monoclinic AgZnGaS3 (Cm, #8), -1% biaxial strain in the (001) plane by HLE17 -> conduction-band effective mass 0.25 m0
tetragonal Pb2AgCuS2F2 (P-4m2, #115) by r²SCAN -> conduction-band effective mass 0.77 m0
monoclinic Sc6InBAl4N12 (Cm, #8) by GGA-PBEsol (remark: doubtful) -> conduction-band effective mass 0.38 m0
rhombohedral InRhF6 (R-3, #148) by r²SCAN -> conduction-band effective mass 2.20 m0
rhombohedral Ba3Nb2O8 (R-3m, #166), on the lattice of Sr3Nb2O8 by r²SCAN -> conduction-band effective mass 1.08 m0
cubic LiNbRuGe (F-43m, #216) by GGA-PBEsol -> conduction-band effective mass 0.33 m0
trigonal CsCuGeF6 (P312, #149) by HSE -> conduction-band effective mass 0.60 m0
tetragonal SrCuSeF (P4/nmm, #129), on the lattice of SrCuSF by LDA -> conduction-band effective mass 0.26 m0